Relaxed structures from a DFT study of Si on Hf's site near the interface of monoclinic HfO2(001) on amorphous SiO2

They can include metastable forms and reference structures, such as a clean host or a free molecule. Learned potentials proposed many of the starting structures, and made any amorphous part.

A periodic cell (Hf49O178Si40, charge +2), relaxed in r2SCAN:
267
Lattice="11.4649 0 0 0.1224 11.5557 0 0 0 26.6217" pbc="T T T"
O 0.538 4.108 0.047
O 2.892 8.678 0.046
O 10.497 1.854 0.096
O 7.949 8.865 0.104
O 3.46 11.354 0.079
O 1.202 6.762 0.222
O 6.138 4.177 0.297
O 2.784 2.323 0.514
O 9.649 5.309 0.543
O 0.592 9.332 0.48
O 7.451 0.298 0.6
O 5.472 7.023 0.721
Hf 5.671 11.429 0.664
Hf 3.557 6.815 0.94
Hf 10.002 9.034 0.966
Hf 0.782 2.262 1.212
Hf 7.757 4.515 1.229
Hf 9.134 0.811 1.387
Hf 4.704 3.215 1.389
Hf 2.406 10.123 1.512
Hf 0.134 5.598 1.583
Hf 6.833 8.008 1.655
O 1.195 0.345 1.777
O 8.304 2.712 1.8
O 3.611 4.938 1.762
O 5.861 9.749 1.868
O 10.654 7.383 2.016
O 5.465 1.473 2.364
O 10.128 10.716 2.392
O 0.912 3.794 2.546
O 7.754 6.185 2.459
O 3.277 8.381 2.506
O 10.81 1.772 2.743
O 8.615 8.688 2.716
O 6.3 4.044 2.824
O 3.852 10.994 2.762
O 1.663 6.28 2.857
O 3.533 2.877 3.238
O 10.326 5.135 3.238
O 1.231 9.756 3.237
O 8.131 0.584 3.265
O 5.879 7.598 3.466
Hf 0.217 0.026 3.644
Hf 7.141 2.316 3.685
Hf 2.622 4.643 3.718
Hf 9.496 6.991 3.706
Hf 4.84 9.376 3.708
Hf 3.972 1.076 4.022
Hf 1.749 7.969 4.089
Hf 8.665 10.332 4.078
Hf 10.858 3.373 4.152
Hf 6.33 5.714 4.158
O 1.938 0.792 4.444
O 8.847 3.069 4.527
O 4.331 5.417 4.484
O 6.652 10.054 4.455
O 11.222 7.554 4.591
O 5.851 1.353 5.034
O 10.541 10.58 5.035
O 1.299 3.653 5.108
O 8.239 5.95 5.128
O 3.603 8.282 5.052
O 11.153 1.503 5.348
O 4.378 10.748 5.326
O 6.586 3.821 5.409
O 8.945 8.418 5.377
O 2.076 6.092 5.486
O 3.59 2.08 5.928
O 1.352 9.025 5.886
O 8.278 11.366 5.899
O 10.502 4.422 5.987
O 5.992 6.619 6.03
Hf 1.595 1.76 6.303
Hf 10.854 8.655 6.33
Hf 6.285 11.019 6.278
Hf 8.467 4.101 6.36
Hf 3.969 6.424 6.362
Hf 9.9 0.462 6.691
Hf 5.289 2.821 6.734
Hf 3.12 9.675 6.661
Hf 0.744 5.104 6.779
Hf 7.714 7.386 6.795
O 6.767 9.19 7.121
O 2.138 11.442 7.085
O 8.982 2.29 7.155
O 4.298 4.61 7.207
O 11.339 6.903 7.272
O 4.196 8.109 7.489
O 6.197 1.126 7.649
O 10.879 10.321 7.625
O 1.663 3.459 7.729
O 8.608 5.715 7.819
O 4.787 10.598 7.906
O 0.133 1.309 7.961
O 7.015 3.69 8.011
O 9.364 8.218 8.032
O 2.523 6.253 8.239
O 8.79 0.114 8.485
O 2.002 9.124 8.485
O 4.255 2.474 8.589
O 11.206 4.774 8.701
O 6.576 7.038 8.696
Hf 5.59 8.834 8.847
Hf 7.887 1.911 8.898
Hf 1.075 11.065 8.88
Hf 3.303 4.257 9.051
Hf 10.257 6.551 9.07
Si 2.268 7.634 9.207
Hf 4.684 0.628 9.27
Hf 9.331 9.882 9.302
Hf 0.148 2.894 9.38
Hf 7.082 5.243 9.479
O 2.711 0.155 9.699
O 7.379 9.489 9.712
O 9.626 2.444 9.879
O 5.107 4.846 9.926
O 0.783 7.309 9.902
O 3.678 7.924 10.096
O 6.557 0.81 10.24
O 11.184 10.119 10.178
O 2.003 3.047 10.304
O 8.946 5.378 10.446
O 0.435 0.941 10.507
O 5.14 10.117 10.498
O 7.308 3.266 10.557
O 9.779 7.82 10.723
O 2.896 5.327 10.826
O 4.295 1.565 11.109
O 8.925 10.979 11.088
O 11.254 3.807 11.312
O 1.881 9.334 11.443
Hf 2.271 1.167 11.496
Hf 9.2 3.609 11.613
O 6.666 6.109 11.557
Hf 7.044 10.404 11.573
Hf 6.14 2.123 11.813
Hf 4.688 5.648 11.798
Hf 0.099 8.29 11.77
Hf 3.812 9.361 11.821
Hf 10.701 11.531 11.805
Hf 1.552 4.468 12.119
O 7.593 8.726 12.343
Hf 8.435 6.967 12.377
O 3.142 11.122 12.409
O 1.497 6.937 12.527
O 4.986 3.744 12.619
O 10.849 9.841 12.738
O 9.644 1.619 12.815
O 7.212 0.62 12.871
O 2.525 2.773 12.888
O 4.048 7.574 12.854
O 0.741 0.579 13.063
O 7.612 3.027 13.055
O 9.367 4.929 13.111
O 5.448 10.409 13.055
O 10.496 7.079 13.218
O 3.229 5.332 13.403
O 4.771 1.456 13.645
Si 3.966 2.915 13.637
Si 2.721 6.86 13.583
Si 8.249 1.655 13.666
O 0.5 4.848 13.718
Si 10.579 5.593 13.995
O 1.582 9.814 14.247
Si 5.176 11.462 14.274
O 8.105 6.937 14.357
Si 0.873 11.294 14.453
O 2.351 7.449 15.04
O 3.795 3.357 15.126
O 3.982 10.844 15.126
O 10.842 11.072 15.069
O 8.197 1.625 15.281
O 6.185 0.14 15.383
Si 1.585 8.8 15.53
O 8.954 9.171 15.496
O 1.637 0.454 15.62
O 10.366 5.37 15.578
Si 8.25 7.713 15.763
O 11.49 8.623 15.89
Si 10.355 9.801 15.982
Si 6.883 1.314 16.246
Si 2.928 11.099 16.314
O 5.968 2.659 16.399
O 6.778 7.884 16.373
Si 4.588 3.523 16.52
O 4.774 5.112 16.716
O 2.352 9.62 16.711
O 9.074 6.981 16.978
Si 10.262 5.89 17.111
O 3.462 0.328 17.545
O 10.242 10.334 17.482
O 3.553 2.976 17.615
O 0.193 6.576 17.561
O 4.585 7.67 17.61
O 7.194 0.744 17.719
Si 6.083 8.301 17.761
Si 4.227 6.105 17.891
O 6.286 9.889 17.875
O 2.65 5.954 18.104
O 10.002 4.742 18.26
Si 3.089 1.659 18.411
O 1.507 1.635 18.692
Si 7.026 11.043 18.739
Si 1.244 6.36 18.769
O 6.68 7.666 19.141
Si 10.071 10.562 19.063
O 5.035 5.614 19.202
O 8.471 10.633 19.363
O 10.727 0.356 19.472
O 1.401 7.713 19.621
O 3.974 1.673 19.739
Si 10.732 4.39 19.704
O 0.681 5.183 19.722
Si 0.383 1.449 19.854
O 10.78 9.345 19.868
O 5.962 11.345 19.913
O 11.037 2.832 19.958
Si 6.177 6.406 20.021
O 7.428 5.451 20.326
Si 0.758 8.909 20.471
O 1.832 10.134 20.455
Si 4.834 0.747 20.733
O 9.838 4.855 20.975
O 1.189 1.005 21.215
O 5.477 6.808 21.441
O 5.851 1.69 21.55
Si 8.359 5.007 21.57
Si 2.2 11.238 21.6
O 3.811 11.523 21.613
O 5.236 4.186 21.975
O 0.547 8.474 22.027
O 7.769 3.588 22.153
Si 6.267 2.998 22.372
Si 5.043 5.698 22.534
O 8.31 6.177 22.722
O 1.698 10.605 23.033
O 3.548 5.832 23.078
Si 0.737 9.319 23.387
O 5.988 5.843 23.846
O 6.081 2.514 23.922
Si 7.387 6.598 23.999
O 10.769 9.789 23.961
O 10.146 0.7 24.317
O 7.119 8.167 24.262
O 11.242 2.997 24.408
O 1.698 4.713 24.351
Si 3.213 5.195 24.53
O 8.278 10.429 24.487
O 3.545 1.463 24.586
O 1.324 8.373 24.567
O 10.693 5.508 24.759
Si 9.81 10.77 24.784
Si 4.82 2.467 24.898
O 4.131 3.919 24.95
Si 0.326 4.374 25.053
Si 11.097 1.622 25.192
O 8.12 6.027 25.345
Si 7.279 9.423 25.279
O 1.133 1.091 25.673
O 3.429 6.251 25.69
O 5.952 10.219 25.715
Si 9.672 6.215 25.783
Si 2.765 1.124 25.966
O 10.137 7.721 26.021
Si 1.394 8.234 26.162
O 5.221 1.862 26.377
O 9.961 10.782 26.415

A periodic cell (Hf49O178Si40, charge +2), relaxed in r2SCAN:
267
Lattice="11.4649 0 0 0.1224 11.5557 0 0 0 26.6217" pbc="T T T"
O 10.494 1.83 0.105
O 0.552 4.068 0.052
O 2.903 8.635 0.075
O 7.956 8.838 0.112
O 3.451 11.306 0.095
O 1.203 6.725 0.228
O 6.135 4.143 0.3
O 2.793 2.279 0.526
O 0.609 9.297 0.512
O 7.461 0.245 0.621
O 9.67 5.278 0.553
Hf 5.69 11.392 0.644
O 5.489 6.987 0.745
Hf 3.575 6.769 0.922
Hf 10.014 9.005 0.969
Hf 0.788 2.223 1.213
Hf 7.757 4.483 1.214
Hf 9.134 0.776 1.39
Hf 4.715 3.181 1.374
Hf 2.412 10.083 1.535
Hf 0.149 5.57 1.58
Hf 6.841 7.986 1.656
O 1.194 0.301 1.793
O 8.306 2.68 1.804
O 3.601 4.893 1.764
O 5.85 9.718 1.875
O 10.658 7.351 2.023
O 5.474 1.444 2.371
O 10.143 10.683 2.417
O 7.763 6.156 2.452
O 3.285 8.345 2.547
O 0.923 3.758 2.55
O 10.818 1.74 2.747
O 8.625 8.662 2.725
O 6.305 4.019 2.816
O 3.851 10.963 2.79
O 1.66 6.256 2.873
O 10.342 5.106 3.249
O 8.146 0.547 3.286
O 3.553 2.846 3.265
O 1.252 9.725 3.293
O 5.904 7.576 3.487
Hf 7.139 2.277 3.658
Hf 2.628 4.61 3.707
Hf 9.504 6.957 3.7
Hf 4.844 9.34 3.71
Hf 0.338 11.543 3.651
Hf 3.98 1.041 4.025
Hf 10.862 3.337 4.138
Hf 6.335 5.683 4.134
Hf 1.758 7.925 4.118
Hf 8.677 10.29 4.087
O 1.942 0.776 4.439
O 8.848 3.033 4.509
O 4.332 5.414 4.463
O 6.66 10.029 4.456
O 11.227 7.543 4.6
O 5.859 1.313 5.046
O 1.301 3.607 5.118
O 8.23 5.912 5.111
O 3.631 8.232 5.104
O 10.556 10.529 5.074
O 11.144 1.453 5.352
O 6.58 3.776 5.391
O 8.948 8.379 5.381
O 4.378 10.692 5.352
O 2.073 6.048 5.479
O 8.284 11.299 5.933
O 3.597 2.004 5.971
O 10.492 4.37 5.975
O 5.985 6.567 6.039
O 1.38 8.921 5.988
Hf 1.593 1.705 6.286
Hf 8.468 4.053 6.319
Hf 3.975 6.41 6.337
Hf 10.857 8.613 6.349
Hf 6.292 10.942 6.292
Hf 9.894 0.414 6.7
Hf 5.328 2.742 6.702
Hf 3.168 9.613 6.704
Hf 0.741 5.048 6.763
Hf 7.698 7.362 6.773
O 8.957 2.239 7.14
O 6.735 9.125 7.119
O 2.069 11.358 7.059
O 4.291 4.553 7.155
O 11.278 6.834 7.268
O 4.165 8.008 7.611
O 6.209 1.049 7.66
O 1.67 3.386 7.734
O 10.884 10.278 7.694
O 8.576 5.651 7.775
O 4.763 10.528 7.931
O 0.099 1.313 7.967
O 6.993 3.641 7.997
O 9.337 8.201 8.045
O 2.349 6.056 8.171
O 8.837 0.094 8.535
O 4.36 2.463 8.62
O 1.97 9.197 8.585
O 11.166 4.713 8.674
O 6.67 7.011 8.713
Hf 7.904 1.874 8.902
Hf 3.359 4.15 8.947
Hf 5.604 8.757 8.95
Hf 1.043 11.152 8.885
Hf 10.133 6.487 9.036
Hf 4.709 0.551 9.275
Hf 0.155 2.893 9.39
Hf 7.073 5.178 9.428
Hf 9.361 9.838 9.356
O 2.676 0.362 9.55
Si 2.017 6.862 9.559
O 2.606 8.464 9.693
O 7.381 9.558 9.701
O 9.625 2.452 9.899
O 5.031 4.939 9.937
O 0.475 7.049 10.011
O 6.58 0.847 10.257
O 2.072 3.133 10.318
O 11.309 10.055 10.283
O 8.946 5.34 10.371
O 0.435 0.971 10.542
O 7.296 3.287 10.542
O 5.11 10.235 10.485
O 2.637 5.721 10.594
O 4.746 7.72 10.675
O 9.649 7.919 10.733
O 8.963 10.982 11.12
O 4.298 1.438 11.172
O 11.276 3.759 11.336
Hf 2.308 1.046 11.516
Hf 7.039 10.484 11.549
Hf 9.194 3.651 11.611
Hf 4.809 5.991 11.705
O 6.788 6.009 11.656
Hf 6.101 2.202 11.801
Hf 11.432 8.419 11.768
Hf 10.582 0.065 11.876
Hf 3.962 9.296 11.908
O 2.633 10.701 11.887
Hf 1.623 4.403 12.024
Hf 8.384 7.079 12.416
O 1.931 7.926 12.359
O 7.466 8.786 12.365
O 4.903 3.791 12.53
O 10.836 9.926 12.794
O 7.163 0.681 12.877
O 9.611 1.661 12.851
O 2.5 2.766 12.905
O 7.602 3.092 13.048
O 5.329 10.512 13.011
O 9.445 5.019 13.06
O 3.11 5.598 13.074
O 0.731 0.672 13.157
O 10.54 7.22 13.183
O 4.28 7.73 13.245
O 0.613 5.197 13.47
Si 2.777 7.131 13.539
Si 3.964 2.98 13.604
O 4.729 1.513 13.697
Si 8.2 1.71 13.676
Si 10.635 5.724 13.923
O 1.512 9.913 14.318
Si 5.133 11.515 14.284
O 8.168 6.993 14.378
Si 0.807 11.382 14.54
O 3.811 3.59 15.039
O 2.163 7.453 14.999
O 3.878 10.937 15.066
O 10.756 11.159 15.111
O 8.129 1.663 15.286
O 6.151 0.116 15.39
O 10.527 5.431 15.503
Si 1.504 8.842 15.547
O 8.889 9.24 15.583
O 1.56 0.488 15.749
Si 8.265 7.737 15.8
O 11.416 8.707 15.941
Si 10.29 9.89 16.041
Si 6.826 1.315 16.251
Si 2.888 11.103 16.335
O 5.875 2.634 16.369
O 6.797 7.814 16.433
Si 4.532 3.556 16.49
O 2.358 9.601 16.711
O 4.792 5.109 16.805
O 9.141 6.971 16.947
Si 10.351 5.911 17.06
O 3.442 2.936 17.492
O 0.255 6.621 17.538
O 10.219 10.431 17.537
O 3.481 0.292 17.557
O 7.159 0.76 17.721
O 4.596 7.682 17.652
Si 6.101 8.295 17.799
O 6.323 9.883 17.86
Si 4.241 6.122 17.955
O 10.082 4.751 18.195
O 2.666 5.967 18.151
Si 3.076 1.644 18.383
O 1.507 1.565 18.711
Si 7.007 11.054 18.745
Si 1.263 6.416 18.786
Si 10.046 10.61 19.125
O 6.684 7.692 19.198
O 5.028 5.647 19.278
O 8.443 10.674 19.407
O 10.69 0.398 19.565
O 1.411 7.785 19.609
O 4.001 1.733 19.684
Si 10.755 4.425 19.678
O 0.673 5.263 19.745
Si 0.387 1.467 19.889
O 11.092 2.878 19.929
O 10.763 9.378 19.9
O 5.908 11.338 19.887
Si 6.186 6.43 20.079
O 7.43 5.457 20.345
Si 0.755 8.954 20.489
O 1.808 10.196 20.469
Si 4.822 0.786 20.702
O 9.83 4.854 20.936
O 1.18 1.056 21.264
O 5.874 1.704 21.499
O 5.509 6.822 21.508
O 3.673 0.035 21.596
Si 8.368 4.994 21.576
Si 2.191 11.282 21.627
O 5.257 4.184 21.979
O 0.576 8.491 22.037
O 7.785 3.571 22.156
Si 6.279 2.986 22.368
Si 5.061 5.684 22.569
O 8.333 6.148 22.741
O 3.562 5.806 23.094
O 1.714 10.62 23.055
Si 0.761 9.323 23.41
O 6.071 2.458 23.899
O 6.012 5.796 23.878
Si 7.406 6.562 24.02
O 10.786 9.777 23.974
O 10.141 0.678 24.33
O 7.139 8.13 24.271
O 11.244 2.97 24.414
O 1.713 4.671 24.354
Si 3.228 5.155 24.544
O 8.29 10.398 24.501
O 3.534 1.41 24.587
O 1.347 8.375 24.588
O 10.712 5.483 24.768
Si 9.819 10.745 24.803
Si 4.816 2.412 24.889
O 4.139 3.866 24.943
Si 0.342 4.342 25.059
Si 11.096 1.598 25.202
Si 7.289 9.391 25.285
O 8.139 5.991 25.367
O 1.13 1.065 25.693
O 3.463 6.205 25.696
O 5.951 10.173 25.708
Si 9.694 6.188 25.795
Si 2.768 1.079 25.976
O 10.15 7.698 26.027
Si 1.403 8.2 26.184
O 5.22 1.807 26.367
O 9.983 10.756 26.431

A periodic cell (Hf49O178Si40, charge +2), relaxed in r2SCAN:
267
Lattice="11.4649 0 0 0.1224 11.5557 0 0 0 26.6217" pbc="T T T"
O 0.548 4.087 0.046
O 10.498 1.845 0.098
O 2.904 8.649 0.061
O 7.954 8.851 0.1
O 3.452 11.326 0.087
O 1.203 6.742 0.221
O 6.142 4.157 0.3
O 2.793 2.299 0.514
O 9.664 5.305 0.543
O 0.609 9.318 0.488
O 7.459 0.267 0.607
Hf 5.691 11.406 0.632
O 5.49 7.004 0.734
Hf 3.576 6.784 0.908
Hf 10.016 9.027 0.959
Hf 0.791 2.246 1.204
Hf 7.761 4.501 1.217
Hf 9.129 0.802 1.381
Hf 4.719 3.191 1.368
Hf 2.412 10.095 1.52
Hf 0.147 5.589 1.572
Hf 6.839 8.006 1.648
O 1.2 0.322 1.786
O 8.315 2.704 1.808
O 3.61 4.911 1.76
O 5.848 9.736 1.868
O 10.68 7.383 2.041
O 5.474 1.461 2.368
O 10.132 10.711 2.405
O 0.921 3.779 2.544
O 7.764 6.177 2.451
O 3.282 8.359 2.537
O 10.824 1.761 2.742
O 8.625 8.68 2.707
O 6.307 4.036 2.819
O 3.843 10.972 2.79
O 1.661 6.264 2.861
O 3.539 2.852 3.246
O 10.323 5.114 3.221
O 1.217 9.721 3.245
O 8.139 0.577 3.272
O 5.902 7.593 3.481
Hf 0.222 0.005 3.627
Hf 7.136 2.302 3.673
Hf 2.64 4.627 3.692
Hf 9.501 6.97 3.69
Hf 4.841 9.355 3.709
Hf 3.985 1.056 4.019
Hf 10.859 3.362 4.131
Hf 6.337 5.701 4.136
Hf 1.761 7.94 4.099
Hf 8.654 10.32 4.063
O 1.942 0.765 4.442
O 6.653 10.058 4.444
O 8.857 3.047 4.526
O 4.34 5.416 4.466
O 11.226 7.472 4.667
O 5.853 1.335 5.04
O 1.302 3.62 5.112
O 8.235 5.938 5.109
O 3.622 8.241 5.096
O 10.555 10.533 5.053
O 11.149 1.473 5.346
O 8.943 8.417 5.345
O 6.585 3.799 5.4
O 4.381 10.7 5.353
O 2.085 6.059 5.463
O 3.59 2.029 5.946
O 1.372 9.013 5.887
O 8.288 11.337 5.906
O 10.504 4.469 5.956
O 5.994 6.58 6.038
Hf 1.603 1.69 6.289
Hf 8.463 4.085 6.329
Hf 10.836 8.732 6.261
Hf 6.29 10.968 6.296
Hf 3.989 6.408 6.351
Hf 9.883 0.466 6.697
Hf 5.294 2.784 6.73
Hf 0.795 5.008 6.729
Hf 3.172 9.614 6.702
Hf 7.7 7.388 6.773
O 6.766 9.155 7.104
O 2.118 11.363 7.075
O 9.001 2.29 7.157
O 4.269 4.579 7.175
O 0.194 7.081 7.451
O 4.191 8.028 7.601
O 6.202 1.082 7.653
O 1.652 3.405 7.703
O 10.868 10.316 7.652
O 8.62 5.679 7.769
O 4.777 10.535 7.932
O 0.134 1.286 7.963
O 7.008 3.665 7.995
O 9.42 8.172 7.975
O 2.375 6.134 8.159
O 8.814 0.112 8.5
O 1.893 8.973 8.513
O 4.301 2.474 8.603
O 11.17 4.759 8.632
Si 1.408 7.415 8.595
O 6.706 7.041 8.697
Hf 7.893 1.902 8.903
Hf 1.062 11.082 8.863
Hf 3.31 4.226 9.025
Hf 5.603 8.769 8.97
Hf 10.089 6.477 9.107
Hf 4.709 0.585 9.277
Hf 9.351 9.853 9.304
Hf 0.137 2.891 9.369
Hf 7.058 5.206 9.462
O 2.697 0.191 9.603
O 7.399 9.548 9.678
O 9.63 2.425 9.897
O 5.082 4.925 9.853
O 0.501 7.156 9.927
O 6.595 0.853 10.245
O 11.276 10.031 10.225
O 2.014 3.029 10.268
O 8.96 5.345 10.409
O 0.442 0.917 10.506
O 7.321 3.287 10.543
O 5.168 10.267 10.506
O 4.64 7.773 10.62
O 2.832 5.372 10.744
O 9.602 7.893 10.687
O 4.309 1.519 11.114
O 8.977 10.982 11.068
O 11.275 3.756 11.31
Hf 2.317 1.078 11.501
Hf 7.08 10.489 11.543
Hf 9.209 3.611 11.625
Hf 4.657 5.968 11.618
O 6.715 6.012 11.555
Hf 11.363 8.378 11.726
O 2.036 8.595 11.747
Hf 10.59 0.058 11.841
Hf 6.118 2.199 11.805
Hf 1.641 4.371 12.016
Hf 4.075 9.355 11.993
O 2.934 10.9 12.133
O 7.458 8.756 12.324
Hf 8.306 7.019 12.407
O 4.95 3.782 12.533
O 1.65 7.379 12.501
O 9.634 1.66 12.84
O 10.829 9.912 12.752
O 7.213 0.669 12.873
O 2.533 2.739 12.896
O 0.721 0.62 13.123
O 7.616 3.079 13.057
O 9.451 4.952 13.078
O 5.477 10.474 13.098
O 10.42 7.197 13.164
O 4.139 7.689 13.218
O 3.185 5.443 13.257
O 0.634 5.252 13.461
Si 3.998 2.976 13.593
O 4.78 1.502 13.656
Si 8.228 1.704 13.682
Si 2.794 6.93 13.721
Si 10.629 5.713 13.902
O 1.529 9.825 14.301
Si 5.181 11.53 14.304
O 8.044 6.911 14.36
Si 0.82 11.309 14.493
O 3.832 3.485 15.066
O 2.212 7.403 15.138
O 3.924 10.928 15.071
O 10.777 11.091 15.092
O 8.173 1.671 15.295
O 6.164 0.178 15.435
O 10.531 5.42 15.486
O 8.919 9.145 15.485
Si 1.53 8.822 15.59
O 1.569 0.454 15.684
Si 8.227 7.682 15.761
O 11.444 8.672 15.975
Si 10.284 9.825 16.007
Si 6.871 1.363 16.279
Si 2.908 11.121 16.314
O 5.951 2.704 16.408
O 6.778 7.844 16.42
Si 4.575 3.579 16.496
O 4.769 5.161 16.735
O 2.377 9.627 16.723
O 9.092 6.913 16.915
Si 10.325 5.879 17.042
O 3.476 0.346 17.528
O 3.512 2.993 17.546
O 0.214 6.599 17.549
O 10.115 10.359 17.498
O 4.586 7.715 17.648
O 7.189 0.791 17.748
Si 6.097 8.322 17.792
Si 4.229 6.148 17.917
O 6.342 9.907 17.859
O 2.655 5.985 18.121
O 10.063 4.711 18.173
Si 3.091 1.684 18.383
O 1.514 1.637 18.683
Si 1.244 6.384 18.774
Si 7.021 11.075 18.754
Si 10.036 10.588 19.087
O 5.03 5.646 19.224
O 6.68 7.701 19.182
O 8.448 10.693 19.433
O 10.733 0.367 19.453
O 1.382 7.738 19.623
O 3.986 1.724 19.704
Si 10.739 4.392 19.656
O 0.678 5.198 19.709
Si 0.386 1.458 19.842
O 11.041 2.84 19.93
O 10.759 9.365 19.872
O 5.91 11.343 19.889
Si 6.176 6.428 20.046
O 7.418 5.454 20.32
Si 0.74 8.931 20.478
O 1.812 10.157 20.455
Si 4.815 0.777 20.71
O 9.824 4.859 20.908
O 1.171 1.025 21.215
O 5.86 1.695 21.518
Si 8.362 4.999 21.549
O 5.487 6.817 21.47
O 3.666 0.011 21.591
Si 2.184 11.259 21.6
O 5.251 4.184 21.969
O 0.543 8.488 22.031
O 7.781 3.576 22.136
Si 6.277 2.99 22.361
Si 5.055 5.688 22.546
O 8.328 6.159 22.71
O 1.697 10.617 23.034
O 3.558 5.811 23.081
Si 0.745 9.323 23.397
O 6.082 2.48 23.901
O 6.01 5.818 23.852
Si 7.407 6.579 23.992
O 10.776 9.782 23.974
O 7.143 8.148 24.25
O 10.145 0.691 24.322
O 1.716 4.679 24.35
O 11.239 2.987 24.408
Si 3.23 5.166 24.534
O 8.284 10.42 24.494
O 3.541 1.427 24.578
O 1.343 8.378 24.573
O 10.717 5.504 24.76
Si 9.815 10.761 24.796
Si 4.822 2.429 24.884
O 4.144 3.883 24.94
Si 0.341 4.359 25.051
Si 11.098 1.613 25.194
O 8.143 6.01 25.337
Si 7.287 9.404 25.271
O 1.133 1.083 25.682
O 3.463 6.22 25.684
O 5.949 10.184 25.699
Si 9.691 6.206 25.781
Si 2.77 1.098 25.966
O 10.152 7.712 26.029
Si 1.402 8.214 26.169
O 5.222 1.823 26.362
O 9.978 10.773 26.424
